{"compound": "hexagonal molybdenum platinum telluride (MoPtTe4)", "space_group": "P-6m2, #187", "method": "LAK", "density of states within about 0.2 eV of the Fermi level [states/eV per atom]": 0.426}
{"compound": "orthorhombic lanthanum palladium phosphide (LaPd2P)", "space_group": "Cmmm, #65", "method": "PBEsol", "density of states within about 0.2 eV of the Fermi level [states/eV per atom]": 0.388}
{"compound": "tetragonal Hf3Ga2 intermetallic", "space_group": "P4/mbm, #127", "system": "+3% biaxial strain in the (001) plane, other dimensions held", "method": "PBEsol", "density of states within about 0.2 eV of the Fermi level [states/eV per atom]": 1.073, "energy relative to the unstrained cell [meV/atom]": 28.44, "mean in-plane stress, positive in tension [GPa]": 7.427}
{"compound": "PuS", "space_group": "Pm-3m", "method": "LDA", "density of states within about 0.2 eV of the Fermi level [states/eV per atom]": 2.073, "mean Fermi velocity [10⁵ m/s]": 1.324, "spin polarisation near the Fermi level [%]": 84.06, "shear modulus (Hill average) [GPa]": 54.25, "Young's modulus (Hill average) [GPa]": 139.7, "elastic constant C11 [GPa]": 177.5}
{"compound": "rhombohedral Co3AgCu2Au2 intermetallic", "space_group": "R3m, #160", "method": "WC", "density of states within about 0.2 eV of the Fermi level [states/eV per atom]": 1.033, "spin polarisation near the Fermi level [%]": -68.96, "largest spin moment on one atom [μB]": 1.853}
{"compound": "monoclinic AgCu2Al intermetallic", "space_group": "Pm, #6", "system": "+2.4% uniaxial strain along [010], other dimensions held", "method": "rSCAN", "density of states within about 0.2 eV of the Fermi level [states/eV per atom]": 0.282}
{"compound": "monoclinic barium calcium tantalum oxide (Ba2CaTaO6)", "space_group": "C2/m, #12", "system": "+1% biaxial strain in the (001) plane, other dimensions held", "method": "PBEsol", "density of states within about 0.2 eV of the Fermi level [states/eV per atom]": 0.977, "energy relative to the unstrained cell [meV/atom]": 1.953, "mean in-plane stress, positive in tension [GPa]": 2.341}
{"compound": "orthorhombic GePbC", "space_group": "Ima2, #46", "system": "at 9 GPa", "method": "r2SCAN", "density of states within about 0.2 eV of the Fermi level [states/eV per atom]": 0.336}
{"compound": "hexagonal CuMn4C2As", "space_group": "P-6m2, #187", "method": "HSE06", "density of states within about 0.2 eV of the Fermi level [states/eV per atom]": 0.382, "spin polarisation near the Fermi level [%]": -0.56, "largest spin moment on one atom [μB]": 3.517}
{"compound": "Ru4Co2PdNi", "space_group": "Amm2", "method": "HSE06", "density of states within about 0.2 eV of the Fermi level [states/eV per atom]": 0.522, "spin polarisation near the Fermi level [%]": 23.87, "largest spin moment on one atom [μB]": 2.160}
{"compound": "orthorhombic Rh3Zn intermetallic", "space_group": "Imm2, #44", "system": "-0.75% biaxial strain in the (100) plane", "method": "r2SCAN", "density of states within about 0.2 eV of the Fermi level [states/eV per atom]": 0.657, "mean Fermi velocity [10⁵ m/s]": 4.437, "energy relative to the unstrained cell [meV/atom]": 2.317, "mean in-plane stress, positive in tension [GPa]": -3.419}
{"compound": "cubic vanadium chromium manganese germanide (VCrMnGe)", "space_group": "F-43m, #216", "system": "-2.4% uniaxial strain along [110]", "method": "PBEsol", "remark": "doubtful", "density of states within about 0.2 eV of the Fermi level [states/eV per atom]": 0.809, "mean Fermi velocity [10⁵ m/s]": 1.999, "spin polarisation near the Fermi level [%]": -66.57, "largest spin moment on one atom [μB]": 1.317, "magnetocrystalline anisotropy (positive for an easy axis) [meV/atom]": -0.004, "magnetocrystalline anisotropy per volume (positive for an easy axis) [MJ/m³]": -0.057}